Computed values

| Formula | Symmetry | Method | Result |
|---|---|---|---|
| Ba<sub>2</sub>LaTi<sub>3</sub>O<sub>9</sub> | P-3m1 | PET-OMat-S (machine-learned potential) | mean atomic volume 12.9 A^3/atom |
| AlB2P2As | I-4m2 | GGA-PBEsol | bulk modulus K 124 GPa |